First-principles data

compound & symmetry & method & mean atomic volume [A^3/atom] \\
\hline
Ta2NiRhB2 (tantalum nickel rhodium boride) & No. 31 & r²SCAN & 11.6 \\